| crystal | symmetry | system | method | remark | result |
|---|---|---|---|---|---|
| MgPd<sub>2</sub>PtO<sub>6</sub> | Cmmm | p-type carriers | HSE06+SOC | - | thermopower S with 1e+18 carriers/cm³ at 600 K 200 μV/K; thermopower S with 1e+19 carriers/cm³ at 600 K 364 μV/K; thermopower S with 1e+20 carriers/cm³ at 600 K 264 μV/K; thermopower S with 1e+21 carriers/cm³ at 600 K 98 μV/K |
| AgBO<sub>2</sub> (silver metaborate) | I-42d | p-type carriers | r²SCAN+SOC | - | thermopower S with 1e+18 carriers/cm³ at 600 K 861 μV/K; thermopower S with 1e+19 carriers/cm³ at 600 K 663 μV/K; thermopower S with 1e+20 carriers/cm³ at 600 K 465 μV/K; thermopower S with 1e+21 carriers/cm³ at 600 K 273 μV/K |
| BaWTeO5F2 | P21/c | electrons | HSE06+SOC | - | thermopower S with 1e+18 carriers/cm³ at 600 K -731 μV/K; thermopower S with 1e+19 carriers/cm³ at 600 K -532 μV/K; thermopower S with 1e+20 carriers/cm³ at 600 K -334 μV/K; thermopower S with 1e+21 carriers/cm³ at 600 K -137 μV/K |
| LaCuZnP<sub>2</sub> | P3m1 | electrons in the conduction band | r²SCAN+SOC | The undoped crystal's own electrons and holes change the coefficient by 10 μV/K or more up to 10¹⁸ per cm³ at 300 K, up to 10¹⁹ at 600 K and up to 10²⁰ at 900 K, and the second set's often at heavier doping and lower temperature too. Those values hang on the gap, and on giving electrons and holes the same relaxation time. r2SCAN usually makes a gap too narrow. HSE06 gives these bands a gap of 0.48 eV | thermopower S with 1e+18 carriers/cm³ at 600 K -74 μV/K; thermopower S with 1e+19 carriers/cm³ at 600 K -245 μV/K; thermopower S with 1e+20 carriers/cm³ at 600 K -198 μV/K; thermopower S with 1e+21 carriers/cm³ at 600 K -72 μV/K |
| AlN (aluminum nitride) | - | p-type carriers | r²SCAN+SOC | - | thermopower S with 1e+18 carriers/cm³ at 600 K 657 μV/K; thermopower S with 1e+19 carriers/cm³ at 600 K 459 μV/K; thermopower S with 1e+20 carriers/cm³ at 600 K 268 μV/K; thermopower S with 1e+21 carriers/cm³ at 600 K 128 μV/K |
| ordered Hg<sub>0.25</sub>Cd<sub>0.75</sub>Te | P-4m2 | electrons in the conduction band | HSE06+SOC | - | thermopower S with 1e+18 carriers/cm³ at 600 K -261 μV/K; thermopower S with 1e+19 carriers/cm³ at 600 K -105 μV/K |
| Zn2SnSiP4 | I-4 | holes | r²SCAN+SOC | - | thermopower S with 1e+18 carriers/cm³ at 600 K 649 μV/K; thermopower S with 1e+19 carriers/cm³ at 600 K 451 μV/K; thermopower S with 1e+20 carriers/cm³ at 600 K 261 μV/K; thermopower S with 1e+21 carriers/cm³ at 600 K 98 μV/K |
| Ca<sub>2</sub>OTe | P4/nmm | electrons in the conduction band | r²SCAN+SOC | - | thermopower S with 1e+18 carriers/cm³ at 600 K -482 μV/K; thermopower S with 1e+19 carriers/cm³ at 600 K -287 μV/K; thermopower S with 1e+20 carriers/cm³ at 600 K -116 μV/K |
| BiV<sub>3</sub>O<sub>9</sub> | C222<sub>1</sub> | electrons in the conduction band | HSE06+SOC | The electrons are so heavy that they may hop rather than move in bands, which the calculation assumes | thermopower S with 1e+18 carriers/cm³ at 600 K -773 μV/K; thermopower S with 1e+19 carriers/cm³ at 600 K -574 μV/K; thermopower S with 1e+20 carriers/cm³ at 600 K -375 μV/K; thermopower S with 1e+21 carriers/cm³ at 600 K -173 μV/K |
| α-potassium nitrate | Pnma | electrons in the conduction band | r²SCAN+SOC | - | thermopower S with 1e+18 carriers/cm³ at 600 K -686 μV/K; thermopower S with 1e+19 carriers/cm³ at 600 K -488 μV/K; thermopower S with 1e+20 carriers/cm³ at 600 K -293 μV/K; thermopower S with 1e+21 carriers/cm³ at 600 K -123 μV/K |
| BaSr<sub>2</sub>GaO<sub>4</sub>F | I4/mcm | p-type carriers | HSE06+SOC | - | thermopower S with 1e+18 carriers/cm³ at 600 K 782 μV/K; thermopower S with 1e+19 carriers/cm³ at 600 K 584 μV/K; thermopower S with 1e+20 carriers/cm³ at 600 K 386 μV/K; thermopower S with 1e+21 carriers/cm³ at 600 K 191 μV/K |
| AgCu<sub>2</sub>SbS<sub>4</sub> | I-42m | electrons in the conduction band | r²SCAN+SOC | The undoped crystal's own electrons and holes change the coefficient by 10 μV/K or more up to 10¹⁸ per cm³ at 300 K, up to 10¹⁹ at 600 K and up to 10²⁰ at 900 K, and the second set's often at heavier doping and lower temperature too. Those values hang on the gap, and on giving electrons and holes the same relaxation time. r2SCAN usually makes a gap too narrow. HSE06 gives these bands a gap of 0.72 eV | thermopower S with 1e+18 carriers/cm³ at 600 K -48 μV/K; thermopower S with 1e+19 carriers/cm³ at 600 K -98 μV/K; thermopower S with 1e+20 carriers/cm³ at 600 K -130 μV/K; thermopower S with 1e+21 carriers/cm³ at 600 K -71 μV/K |